r²SCAN gives the Mg-Ga compound Mg<sub>3</sub>Ga<sub>2</sub> [Immm, orthorhombic] a color coordinate L* of 90, a CIELAB a* (+ red, − green) of -4, a CIELAB b* of -3 and a chroma in the CIE L*a*b* colour space of 5.
r²SCAN gives Ti<sub>2</sub>NiAs<sub>2</sub> (titanium nickel arsenide) [P6<sub>3</sub>/mmc, hexagonal] a color coordinate L* of 77, a CIELAB a* (+ red, − green) of -5, a CIELAB b* of 7 and a chroma in the CIE L*a*b* colour space of 9.
r²SCAN gives the Ni-Cu-Al compound NiCu<sub>2</sub>Al<sub>2</sub> [C2/c, monoclinic] a color coordinate L* of 74, a CIELAB a* (+ red, − green) of -2, a CIELAB b* of -4 and a chroma in the CIE L*a*b* colour space of 5.
r²SCAN gives the La-Rh-Pt compound La<sub>4</sub>Rh<sub>3</sub>Pt [Pmm2, orthorhombic] a color coordinate L* of 80, a CIELAB a* (+ red, − green) of -2, a CIELAB b* of 2 and a chroma in the CIE L*a*b* colour space of 3.
r²SCAN predicts that Sc<sub>2</sub>IrGe<sub>3</sub> (scandium iridium germanide) [Cm, monoclinic] has a color coordinate L* of 79, a CIELAB a* (+ red, − green) of 1, a CIELAB b* of 1 and a chroma in the CIE L*a*b* colour space of 1.
r²SCAN gives the Pd-Pt-Bi compound Pd<sub>8</sub>Pt<sub>2</sub>Bi [C2/m, monoclinic] a color coordinate L* of 85, a CIELAB a* (+ red, − green) of 1, a CIELAB b* of 4 and a chroma in the CIE L*a*b* colour space of 4.
r²SCAN predicts that Na2Mg2F7 [Fd-3m] has a color coordinate L* of 2, a CIELAB a* (+ red, − green) of 3, a CIELAB b* of -7 and a chroma in the CIE L*a*b* colour space of 7.
r²SCAN gives the W-Rh-Ir compound W<sub>3</sub>Rh<sub>2</sub>Ir<sub>3</sub> [Immm, orthorhombic] a color coordinate L* of 84, a CIELAB a* (+ red, − green) of 0.00, a CIELAB b* of -1 and a chroma in the CIE L*a*b* colour space of 1.
r²SCAN predicts that YRuGe<sub>2</sub> (yttrium ruthenium germanide) [Immm, orthorhombic] has a color coordinate L* of 71, a CIELAB a* (+ red, − green) of 3, a CIELAB b* of 1 and a chroma in the CIE L*a*b* colour space of 3.
r²SCAN gives Sc<sub>2</sub>CSb [R-3m, rhombohedral] a color coordinate L* of 76, a CIELAB a* (+ red, − green) of 1, a CIELAB b* of 3 and a chroma in the CIE L*a*b* colour space of 3.
r²SCAN gives the Ta-Pd-In compound TaPd<sub>4</sub>In [C2/m, monoclinic] a color coordinate L* of 78, a CIELAB a* (+ red, − green) of 0.00, a CIELAB b* of 2 and a chroma in the CIE L*a*b* colour space of 2.
r²SCAN gives the Ag-Au-In compound Ag<sub>4</sub>Au<sub>3</sub>In [Immm, orthorhombic] a color coordinate L* of 91, a CIELAB a* (+ red, − green) of 0.00, a CIELAB b* of 14 and a chroma in the CIE L*a*b* colour space of 14.
r2SCAN+rVV10 predicts that ReOF<sub>3</sub> [P4<sub>2</sub>/mnm, tetragonal] has a color coordinate L* of 65, a CIELAB a* (+ red, − green) of -6, a CIELAB b* of 30 and a chroma in the CIE L*a*b* colour space of 31.
r²SCAN predicts that the Pd-Au-Bi compound Pd<sub>4</sub>Au<sub>3</sub>Bi [I4/mmm, tetragonal] has a color coordinate L* of 82, a CIELAB a* (+ red, − green) of -1, a CIELAB b* of 6 and a chroma in the CIE L*a*b* colour space of 6.
r2SCAN+rVV10 gives AuSiTe [C2/m] a color coordinate L* of 73, a CIELAB a* (+ red, − green) of 3, a CIELAB b* of -3 and a chroma in the CIE L*a*b* colour space of 4.
r²SCAN gives the La-Pd-Zn compound LaPdZn<sub>4</sub> [Pmma, orthorhombic] a color coordinate L* of 82, a CIELAB a* (+ red, − green) of -1, a CIELAB b* of 4 and a chroma in the CIE L*a*b* colour space of 4.
r²SCAN gives the Tm-Pd-Sn compound TmPdSn [P-62m, hexagonal] a color coordinate L* of 75, a CIELAB a* (+ red, − green) of 5, a CIELAB b* of 7 and a chroma in the CIE L*a*b* colour space of 9.
r²SCAN predicts that Zr5W [Cm] has a color coordinate L* of 78, a CIELAB a* (+ red, − green) of 1, a CIELAB b* of 3 and a chroma in the CIE L*a*b* colour space of 3.
r²SCAN predicts that Mg5Pd6Au [Immm] has a color coordinate L* of 82, a CIELAB a* (+ red, − green) of 1, a CIELAB b* of 4 and a chroma in the CIE L*a*b* colour space of 5.
r²SCAN gives the Ta-Pd-Pt compound Ta<sub>2</sub>Pd<sub>4</sub>Pt [C2/m, monoclinic] a color coordinate L* of 76, a CIELAB a* (+ red, − green) of 2, a CIELAB b* of -3 and a chroma in the CIE L*a*b* colour space of 4.
r²SCAN gives the Sr-Pt-Zn compound Sr<sub>2</sub>Pt<sub>2</sub>Zn [Immm, orthorhombic] a color coordinate L* of 70, a CIELAB a* (+ red, − green) of -3, a CIELAB b* of 0.00 and a chroma in the CIE L*a*b* colour space of 3.
r²SCAN predicts that the La-Ni-Pt-Sn compound LaNiPtSn<sub>2</sub> [P4/nmm, tetragonal] has a color coordinate L* of 75, a CIELAB a* (+ red, − green) of 4, a CIELAB b* of 11 and a chroma in the CIE L*a*b* colour space of 11.
r²SCAN predicts that Nb<sub>4</sub>AuSiC<sub>2</sub> [P-6m2, hexagonal] has a color coordinate L* of 76, a CIELAB a* (+ red, − green) of 1, a CIELAB b* of 2 and a chroma in the CIE L*a*b* colour space of 2.
r²SCAN predicts that the La-Ga-Al compound La<sub>6</sub>Ga<sub>5</sub>Al [Immm, orthorhombic] has a color coordinate L* of 83, a CIELAB a* (+ red, − green) of -5, a CIELAB b* of -1 and a chroma in the CIE L*a*b* colour space of 5.
r²SCAN predicts that TbB<sub>4</sub> (terbium boride) [P4/mbm, tetragonal] has a color coordinate L* of 65, a CIELAB a* (+ red, − green) of 7, a CIELAB b* of 2 and a chroma in the CIE L*a*b* colour space of 8.
r²SCAN gives Zr<sub>6</sub>NiTe<sub>2</sub> (zirconium nickel telluride) [P-62m, hexagonal] a color coordinate L* of 78, a CIELAB a* (+ red, − green) of -1, a CIELAB b* of 6 and a chroma in the CIE L*a*b* colour space of 6.
r2SCAN+rVV10 predicts that Y<sub>8</sub>As<sub>3</sub>PTe<sub>4</sub> [R-3m, rhombohedral] has a color coordinate L* of 58, a CIELAB a* (+ red, − green) of -1, a CIELAB b* of -6 and a chroma in the CIE L*a*b* colour space of 6.
r²SCAN predicts that the U-Be compound UBe<sub>13</sub> [Fm-3c, cubic] has a color coordinate L* of 74, a CIELAB a* (+ red, − green) of 1, a CIELAB b* of 0.00 and a chroma in the CIE L*a*b* colour space of 1.
r²SCAN predicts that Pd<sub>2</sub>SbTe<sub>2</sub> [C2/m, monoclinic] has a color coordinate L* of 85, a CIELAB a* (+ red, − green) of 0.00, a CIELAB b* of 2 and a chroma in the CIE L*a*b* colour space of 2.
r²SCAN gives Au<sub>7</sub>Sn<sub>2</sub>Ge<sub>2</sub> (gold tin germanide) [C2/m, monoclinic] a color coordinate L* of 89, a CIELAB a* (+ red, − green) of -1, a CIELAB b* of 4 and a chroma in the CIE L*a*b* colour space of 4.
r2SCAN+rVV10 gives La4SbTe3 [I4/mmm] a color coordinate L* of 54, a CIELAB a* (+ red, − green) of 3, a CIELAB b* of -5 and a chroma in the CIE L*a*b* colour space of 6.
r²SCAN predicts that UOs2Si2 [I4/mmm] has a color coordinate L* of 74, a CIELAB a* (+ red, − green) of 2, a CIELAB b* of 3 and a chroma in the CIE L*a*b* colour space of 3.